crystal; symmetry; method; result
C₅H₅NICl (pyridine iodine monochloride); P1̄; r2SCAN+rVV10 shifted to the HSE06 gap; "refractive index at 589 nm (at 49° from a) 1.73; refractive index at 589 nm (at 47° from b) 2.03; refractive index at 589 nm (at 44° from b) 2.19"
Cd(HF2)2; Fddd; r2SCAN shifted to the HSE06 gap; "refractive index at 589 nm (along a) 1.50; refractive index at 589 nm (along b) 1.48; refractive index at 589 nm (along c) 1.44"
KNaTcBr₆; P3̄1c; r2SCAN+rVV10 shifted to the HSE06 gap; "refractive index at 589 nm (across c) 2.07; refractive index at 589 nm (along c) 2.08"
C₆H₄Cu₂N₄S₂; P2₁/c; r2SCAN+rVV10 shifted to the HSE06 gap; "refractive index at 589 nm (along c) 2.12; refractive index at 589 nm (along b) 2.27; refractive index at 589 nm (perpendicular to the bc plane) 2.51"
C₉H₁₁Cl₃N₂O₃; P1̄; r2SCAN+rVV10 shifted to the HSE06 gap; "refractive index at 589 nm (at 55° from b) 1.58; refractive index at 589 nm (at 36° from b) 1.73; refractive index at 589 nm (at 38° from c) 1.80"
CuMn2InSe4; I-42m; r2SCAN+rVV10 shifted to the HSE06 gap; "refractive index at 589 nm (across c) 3.09; refractive index at 589 nm (along c) 3.05"
AgCrHfS4; P2/m; r2SCAN shifted to the HSE06 gap; "refractive index at 589 nm (at 11° from c) 3.25; refractive index at 589 nm (at 15° from a) 3.60; refractive index at 589 nm (along b) 3.79"
C₁₀H₂₄ClGaN₂O₂; P1̄; r2SCAN+rVV10 shifted to the HSE06 gap; "refractive index at 589 nm (at 36° from c) 1.59; refractive index at 589 nm (at 54° from b) 1.61; refractive index at 589 nm (at 37° from b) 1.62"
K3(B12H12)Br; R-3m; r2SCAN shifted to the HSE06 gap; "refractive index at 589 nm (across c) 1.80; refractive index at 589 nm (along c) 1.79"
LiLa₃GeS₇; P6₃; r2SCAN shifted to the HSE06 gap; "refractive index at 589 nm (across c) 2.65; refractive index at 589 nm (along c) 2.64"
NbSb₃O₈; Pc; r2SCAN shifted to the HSE06 gap; "refractive index at 589 nm (at 4° from a) 2.25; refractive index at 589 nm (nearly perpendicular to the ab plane) 2.34; refractive index at 589 nm (along b) 2.38"
HfNAt; Pmmn; r2SCAN+rVV10 shifted to the HSE06 gap; "refractive index at 589 nm (along a) 2.97; refractive index at 589 nm (along b) 2.56; refractive index at 589 nm (along c) 2.54"
B₄H₁₀ (tetraborane); P2₁/c; r2SCAN+rVV10 shifted to the HSE06 gap; "refractive index at 589 nm (at 4° from c) 1.61; refractive index at 589 nm (along b) 1.66; refractive index at 589 nm (nearly perpendicular to the bc plane) 1.66"
Sb₂SeS₂; C2/m; r2SCAN+rVV10 shifted to the HSE06 gap; "refractive index at 589 nm (at 33° from c) 3.43; refractive index at 589 nm (at 40° from a) 4.30; refractive index at 589 nm (along b) 4.73"
C₁₄H₁₂Br₂CoO₆; C2/c; r2SCAN+rVV10 shifted to the HSE06 gap; "refractive index at 589 nm (at 33° from c) 1.75; refractive index at 589 nm (along b) 1.78; refractive index at 589 nm (at 19° from a) 2.12"
BiSF; P6₃/mmc; r2SCAN shifted to the HSE06 gap+SOC; "refractive index at 589 nm (across c) 3.52; refractive index at 589 nm (along c) 4.65"
KLiPbCl₆; P312; r2SCAN+rVV10 shifted to the HSE06 gap; "refractive index at 589 nm (across c) 1.92; refractive index at 589 nm (along c) 1.85"
Rb₂Np₃ZrO₁₂; R3̄m; r2SCAN shifted to the HSE06 gap; "refractive index at 589 nm (across c) 2.07; refractive index at 589 nm (along c) 2.05"
CsKCdCl4; P21/m; r2SCAN+rVV10 shifted to the HSE06 gap; "refractive index at 589 nm (along b) 1.64; refractive index at 589 nm (along a) 1.66; refractive index at 589 nm (perpendicular to the ab plane) 1.66"
MgCdSe2; Pmc21; r2SCAN+rVV10 shifted to the HSE06 gap; "refractive index at 589 nm (along a) 2.40; refractive index at 589 nm (along b) 2.40; refractive index at 589 nm (along c) 2.41"
CeScO₃Cl; C2/m; r2SCAN shifted to the HSE06 gap; "refractive index at 589 nm (at 15° from a) 2.09; refractive index at 589 nm (at 34° from c) 2.17; refractive index at 589 nm (along b) 2.21"
LiFeBO₃; P1; r2SCAN+U shifted to the HSE06 gap; "refractive index at 589 nm (nearly perpendicular to the bc plane) 1.75; refractive index at 589 nm (at 7° from b) 1.79; refractive index at 589 nm (nearly perpendicular to the ab plane) 1.79"
La₂CF₂; P3̄m1; r2SCAN shifted to the HSE06 gap; "refractive index at 589 nm (across c) 3.07; refractive index at 589 nm (along c) 2.82"
CrSe₃; P2₁/m; r2SCAN+rVV10 shifted to the HSE06 gap; "refractive index at 589 nm (at 28° from c) 3.40; refractive index at 589 nm (along b) 3.74; refractive index at 589 nm (at 34° from a) 4.06"
Rb₂NiAuO₄; Cm; r2SCAN+U shifted to the HSE06 gap; "refractive index at 589 nm (along b) 1.60; refractive index at 589 nm (at 9° from a) 1.94; refractive index at 589 nm (nearly perpendicular to the ab plane) 2.23"
SrMg2Al2N4; Cm; r2SCAN shifted to the HSE06 gap; "refractive index at 589 nm (along b) 2.16; refractive index at 589 nm (at 16° from c) 2.21; refractive index at 589 nm (at 28° from a) 2.23"
Cs₂KUS₄; P2/m; r2SCAN+rVV10 shifted to the HSE06 gap; "refractive index at 589 nm (at 49° from a) 2.09; refractive index at 589 nm (along b) 2.28; refractive index at 589 nm (at 32° from c) 2.37"
RaGaAlO4; P321; r2SCAN shifted to the HSE06 gap; "refractive index at 589 nm (across c) 1.74; refractive index at 589 nm (along c) 1.73"
KMgAs; P4/nmm; r2SCAN+rVV10 shifted to the HSE06 gap; "refractive index at 589 nm (across c) 2.94; refractive index at 589 nm (along c) 2.79"
C₈H₁₄O₄; P2₁/c; r2SCAN+rVV10 shifted to the HSE06 gap; "refractive index at 589 nm (at 37° from a) 1.56; refractive index at 589 nm (at 40° from c) 1.60; refractive index at 589 nm (along b) 1.62"
Cu₂ZrTeSeS; C2/m; r2SCAN shifted to the HSE06 gap; "refractive index at 589 nm (along b) 3.19; refractive index at 589 nm (at 45° from a) 3.55; refractive index at 589 nm (at 34° from c) 4.11"
La3AuS6; P-1; r2SCAN+rVV10 shifted to the HSE06 gap; "refractive index at 589 nm (at 38° from a) 2.60; refractive index at 589 nm (at 32° from c) 3.59; refractive index at 589 nm (at 21° from b) 3.57"